First-principles data

PBEsol+D3(BJ) gives KMgCuTe2 [P2/c, no. 13] a calculated smallest direct gap of 1.828 eV. DD-RSH-CAM gives RhSeBr [P3m1, no. 156] a calculated band gap of 1.90 eV. r²SCAN gives Cd3Hg2ZnS6 [P3m1, no. 156] a bulk modulus B_0 of 61 GPa. r²SCAN predicts that Yb4Bi2O [I4/mmm, no. 139] (remark: 4f levels left out) has a hole effective mass m_h* harmonically averaged over directions of 0.170 m₀ and a median optical transition energy of 3.796 eV. r²SCAN gives FeWO4 [P-1, no. 2] (fixed CuWO4 cell) a net spin moment of 0.67 μB per atom. TASK predicts that ordered YGa2Sc0.5Al0.5N4 [Amm2, no. 38] has a median optical transition energy of 7.504 eV. r²SCAN gives BeHg3STe3 [R3m, no. 160] a cell volume per atom of 29.8 Å³ per atom. AM05 predicts that Nb2Mo5 [R-3m, no. 166] has a cell volume per atom of 15.8 Å³ per atom. HSE06 predicts that Pb4GeS2Se3 [R-3m, no. 166] ((11-20) plane strained biaxially by -1.5%) has a c of 51.20 angstrom, a theoretical density of 7.610 g/cm3, a mean nearest-neighbour distance of 2.910 angstrom, a shortest bond length from S to its first coordination sphere of 2.934 angstrom, a longest center-to-vertex distance in the S coordination polyhedron of 2.981 angstrom and an out-of-plane strain ε_⊥ for the (11-20) orientation of 1.079 %. PBEsol predicts that MoPt2Al4 [R-3m, no. 166] has a formation energy per atom of -0.70 eV per atom. MACE-MPA-0 (machine-learned potential) predicts that Li4CdN2 [C2/m, no. 12] ((0001) plane strained biaxially by -1.2%) has a cell volume per atom of 11.1 Å³ per atom. MACE-MPA-0 (machine-learned potential) gives Cu2CoAl4 [P4/mmm, no. 123] a bulk modulus B_0 of 131 GPa. HSE06 gives RuNiAl2 [P4/mmm, no. 123] a bulk modulus B_0 of 192 GPa. TASK gives Mg2LaTaO6 [C2/m, no. 12] a calculated band gap of 4.94 eV. HSE12s predicts that Nb3WAl2C2 [P3m1, no. 156] has a N(E) within ~0.2 eV of E_F of 0.299 states/eV per atom, a modulus of rigidity (Hill average) of 132.2 GPa, a Hill Young's modulus E_H of 326.0 GPa, an elastic constant C11 of 360.0 GPa, an elastic constant C12 of 93.54 GPa and an elastic constant C13 of 148.8 GPa. PET-OMat-S (machine-learned potential) gives Mo4GeC2P [P-6m2, no. 187] (remark: without LO-TO splitting) a maximum zone-center phonon frequency (no LO-TO splitting) of 566 1/cm. PBEsol gives ordered KBr0.5I0.5 [P4/mmm, no. 123] a lowest q = 0 optical phonon frequency ν_opt (minus sign if imaginary) of 32.98 1/cm, an orientationally averaged electronic relative permittivity ε_r,∞ of 2.775, a direction-averaged n(0) of 1.666 and a double refraction (n_e − n_o) of -0.005. r²SCAN predicts that ordered Hg0.6Zn0.4S [I-4m2, no. 119] has a hole effective mass m_h* harmonically averaged over directions of 0.201 m₀ and a median optical transition energy of 4.951 eV. PBEsol gives ordered Hf1.5Ti0.5BiAs [P-6m2, no. 187] a formation energy per atom of -0.67 eV per atom. r²SCAN predicts that Co2Pt [C2/m, no. 12] (two-up, two-down spin sequence) has a calculated band gap of 0.00 eV. HSE06 predicts that Ti3HfC4 [Cmmm] has a calculated band gap of 0.00 eV. r²SCAN gives Cs2SrSnGeS4 [Cm, no. 8] a theoretical density of 4.000 g/cm3, a mean nearest-neighbour distance of 2.745 angstrom, a cell length a of 17.66 angstrom, a b-axis length of 4.051 angstrom, a c of 8.791 angstrom and a conventional unit cell angle β of 117.3 °. MACE-MPA-0 (machine-learned potential) gives Sr2TiBiS6 [R-3, no. 148] (remark: without LO-TO splitting) a maximum zone-center phonon frequency (no LO-TO splitting) of 330 1/cm. optB88-vdW gives B2 RuGa [Pm-3m, no. 221] a N(E) within ~0.2 eV of E_F of 0.959 states/eV per atom and an average Fermi velocity of 4.599 10⁵ m/s.